First-principles data

Bi$_{2}$Fe$_{2}$Ga$_{2}$O$_{9}$ [Pbam, #55] by r2SCAN+U -> formation energy -1.75 eV per atom
Zr3Cu3Sn3H2 [P-62m] by r2SCAN -> formation energy -0.35 eV per atom
LaPdSi$_{2}$ [Cmcm, #63] by r2SCAN -> formation energy -0.90 eV per atom
Zr$_{2}$NiGa$_{3}$ [Cm, #8] by r2SCAN -> formation energy -0.65 eV per atom
Ti$_{4}$ZnIn$_{3}$ [P4/mmm, #123] by r2SCAN -> formation energy -0.26 eV per atom
α-calcium pentafluoroaluminate by r2SCAN+rVV10 -> formation energy -4.07 eV per atom
yttrium chromate(V) [I4$_{1}$/a, #88] by r2SCAN+U -> formation energy -2.78 eV per atom
SrZrN$_{2}$ [R$\bar{3}$m, #166] by r2SCAN -> formation energy -1.56 eV per atom
SnV$_{6}$O$_{12}$ [P$\bar{1}$, #2] by r2SCAN+U -> formation energy -2.38 eV per atom
La$_{2}$Fe$_{2}$S$_{5}$ [Cmc2$_{1}$, #36] by r2SCAN -> formation energy -1.62 eV per atom
TiTa2Mo [Immm] by r2SCAN -> formation energy -0.07 eV per atom
MgZn$_{3}$O$_{4}$ [Cm, #8] by r2SCAN -> formation energy -1.95 eV per atom
Rb$_{3}$Ag$_{3}$P$_{2}$ [R$\bar{3}$m, #166] by r2SCAN -> formation energy -0.40 eV per atom
Fe$_{8}$Co [R$\bar{3}$, #148] by r2SCAN -> formation energy -0.06 eV per atom
La$_{4}$Te$_{3}$S [Pm$\bar{3}$m, #221] by r2SCAN+rVV10 -> formation energy -1.91 eV per atom
BaMg2 [P63/mmc] by r2SCAN -> formation energy -0.10 eV per atom [experimental value: formation enthalpy = -6.4 kJ/mol (MgZn2 type (C14), 298 K)]
Y$_{2}$BiO$_{2}$ [I4/mmm, #139] by r2SCAN -> formation energy -2.95 eV per atom
Bi$_{3}$InSe$_{6}$ [P2$_{1}$/m, #11] by r2SCAN+rVV10 -> formation energy -0.48 eV per atom
cubic SrSnO3 [Pm-3m] by r2SCAN -> formation energy -2.45 eV per atom
ScSiH [Cmcm, #63] by r2SCAN -> formation energy -0.64 eV per atom
BaCa$_{5}$O$_{6}$ [C2/m, #12] by r2SCAN -> formation energy -3.07 eV per atom
NbMn2Ni9 [P4/mmm] by r2SCAN -> formation energy -0.19 eV per atom
Tc$_{2}$Fe$_{3}$Ga$_{3}$ [Immm, #71] by r2SCAN -> formation energy -0.03 eV per atom
LiMnHfSe$_{4}$ [Imma, #74] by r2SCAN -> formation energy -1.23 eV per atom
Hf$_{2}$SeS$_{5}$ [Pm, #6] by r2SCAN+rVV10 -> formation energy -1.36 eV per atom
pyrochlore cadmium pyroniobate by r2SCAN -> formation energy -2.35 eV per atom
In$_{3}$TeSe$_{3}$ [C2/m, #12] by r2SCAN+rVV10 -> formation energy -0.58 eV per atom
CuInTeS [Cc] by r2SCAN -> formation energy -0.48 eV per atom
AlCu$_4$Pr [Cmmm] by r2SCAN -> formation energy -0.29 eV per atom
LiZr3In4 [I4/mmm] by r2SCAN+rVV10 -> formation energy -0.41 eV per atom
Zr$_{3}$GeO$_{8}$ [I$\bar{4}$2m, #121] by r2SCAN+rVV10 -> formation energy -3.34 eV per atom
SrYScTe4 [Pnma] by r2SCAN -> formation energy -1.70 eV per atom